DFT results

According to r2SCAN, PbCuOSe (P4/nmm) has an absolute reflectance anisotropy between polarizations at 555 nm of 6 points.
According to r2SCAN, KMo$_3$Se$_3$ (P6$_3$/m) has an absolute reflectance anisotropy between polarizations at 555 nm of 19 points.
At the r2SCAN level, YZrN$_2$ (Fd$\bar{3}$m) shows an absolute reflectance anisotropy between polarizations at 555 nm of 0 points.
At the r2SCAN level, Sc$_5$Zr$_2$TiN$_8$ (R$\bar{3}$m) shows an absolute reflectance anisotropy between polarizations at 555 nm of 5 points.
At the r2SCAN level, Cs6GaO3 (Immm) (wavelength: 555, thickness: 200) shows an absolute reflectance anisotropy between polarizations at 555 nm of 2 points.
According to r2SCAN, Bi$_7$Ga$_2$O$_{11}$ (Cc) has an absolute reflectance anisotropy between polarizations at 555 nm of 14 points.
According to r2SCAN+rVV10, LiCu$_2$InS$_4$ (I$\bar{4}$) has an absolute reflectance anisotropy between polarizations at 555 nm of 1 points.
At the r2SCAN level, Cu$_2$SCl (I$\bar{4}$2d) shows an absolute reflectance anisotropy between polarizations at 555 nm of 8 points.
According to r2SCAN, BaSr$_8$La$_3$O$_{12}$ (P4/mmm) has an absolute reflectance anisotropy between polarizations at 555 nm of 1 points.
According to r2SCAN, Sr$_3$Hg$_2$H$_4$ (I4/mmm) has an absolute reflectance anisotropy between polarizations at 555 nm of 27 points.
According to r2SCAN, Y$_4$NbN$_5$ (C2/m) has an absolute reflectance anisotropy between polarizations at 555 nm of 8 points.
According to r2SCAN, Ba$_5$CaP$_3$ (P31m) has an absolute reflectance anisotropy between polarizations at 555 nm of 3 points.